First-principles data

We ran DFT-HSE06 on the (10-11) surface of Ir3Rh3Pt (R-3) (11.2 Å film) and found that its work function Φ is 4.85 eV.
We ran HISS on the (110) surface of Nb8Au (I4/mmm) (6.8 Å film) and found that its mean density of states in a window of roughly ±0.2 eV centred on EF is 0.827 states/eV per atom.
When a Mo substitutional on W (MoW) in BaW4O12 (No. 229) (1 in every 8 substituted) is calculated with OFR2, the mean density of states in a window of roughly ±0.4 eV centred on EF is 0.172 states/eV per atom.
We ran DFT-HSE06 on Rb2MgCdF6(110) (No. 225) (9.0-Å-thick slab) and found that its IP is 8.37 eV.
When Cd substituting for Hg in CuHg2GaSe4 (I-42m) (1 in 8) is calculated with MACE-MPA-0 (machine-learned potential), the substitution energy E_sub is -0.82 eV.
When the (110) surface of WMn2Ga (Fm-3m) (4.1 Å film) is calculated with DFT-r2SCAN (remark: doubtful), the surface formation energy is 1.87 J/m².
We ran DFT-HSE06 on Pd7Cu5(100) (No. 12) (7.2-Å-thick slab) (remark: doubtful: the cells may differ in a second way, such as a distortion that only some of them made, so their differences needn't come from the stated change) and found that its work function Φ is 4.81 eV.
When a neutral Si vacancy (next to 8 Nb and 2 Si) in Nb6Si5 (C2/c) (44-atom cell, Si-rich) is calculated with BEEF-vdW (remark: doubtful: it includes the strain energy of another functional's geometry), the defect formation energy is 2.74 eV.
We ran r2SCAN+D3(BJ) on HfV2SnS8 (Pm) and found that its cell parameter a is 5.752 Å, its unit cell dimension b is 3.483 Å, its cell parameter along the c axis is 12.06 Å, its crystallographic density Dx is 4.505 g/cm³, its average nearest-neighbor distance is 2.412 Å and its conventional-cell β is 90.39 °.
We ran DFT-r2SCAN on Cs2Tl3Cl5 (No. 12) and found that its average volume per atom is 37.2 Å³ per atom.
We ran PET-OMat-S (machine-learned potential) on a neutral Rh vacancy (next to 10 Ni and 2 Rh) in Rh3Ni5 (I-4m2) (32-atom cell, Rh-rich) and found that its defect formation energy is 1.45 eV.
We ran N12 on TiTa5Al2C4 (No. 164) and found that its mean density of states in a window of roughly ±0.4 eV centred on EF is 0.253 states/eV per atom.
When Mg4ZrAg5(110) (No. 123) (4.5-Å-thick slab) is calculated with PET-OMat-S (machine-learned potential), the surface formation energy is 0.88 J/m².
When NiAsO4(110) (No. 109) (13.2-Å-thick slab) is calculated with DFT-r2SCAN, the IP is 7.53 eV.
When Ta2VC2(11-20) (No. 166) (6.1-Å-thick slab) is calculated with DFT-HSE06, the calculated bandgap is 0.00 eV.
When a Ge substitutional on Sb (Ge_Sb) in A15 V3Sb (No. 223) (1 in every 8 substituted) is calculated with DFT-r2SCAN, the cell parameter a is 4.886 Å, the mean dopant-site bond length (CN = 12) is 2.667 Å and the volume change per atom is -1.163 %.
We ran mBEEF on Ni4Si(110) (No. 87) (11.5-Å-thick slab) and found that its work function Φ is 4.48 eV.
We ran DFT-r2SCAN on a neutral Sr-on-Y antisite (6-fold site) in SrCaY4S8 (R3m) (28-atom cell, from the pure elements) and found that its defect formation energy is 2.83 eV.
When Ba3Pd2Cu2(010) (No. 12) (8.7-Å-thick slab) is calculated with HISS (remark: doubtful: it includes the strain energy of another functional's geometry), the surface formation energy is 0.62 J/m².
We ran DFT-PBEsol on Zr2Rh2Au(100) (No. 127) (3.7-Å-thick slab) and found that its mean density of states in a window of roughly ±0.2 eV centred on EF is 1.277 states/eV per atom.
When In3Ga3Al2P2As6 (No. 5) is calculated with DFT-PBEsol, the directionally averaged hole effective mass (harmonic mean) is 0.110 m0 and the energy relative to the composition-weighted average of In3AlPAs3 and Ga3AlPAs3 in their Pmm2 forms is 5.775 meV atom⁻¹.
We ran DFT-PBEsol on MnNiF6(11-20) (No. 148) (4.9-Å-thick slab) and found that its electron affinity is 7.84 eV.
When a Mo substitutional on Hf (MoHf) in cotunnite hafnia (No. 62) (1 in every 8 substituted) is calculated with mBEEF, the M_tot per cell is 2 μB and the maximum atom-resolved spin moment is 1.693 μB.
When a neutral S vacancy (VS) (site 7 of 7) in Nb2Mo2S7Se (No. 156) (periodic cell with 36 atoms) is calculated with TM, the mean density of states in a window of roughly ±0.4 eV centred on EF is 0.385 states/eV per atom.